Simulation summary

Calculations on monoclinic LiC6O5N2H5 (P2_1/m) with r²SCAN+D4 yield a density ρ of 1.84 g/cc and a decomposition energy ΔE_d (compound minus competing phases) of 179 meV per atom.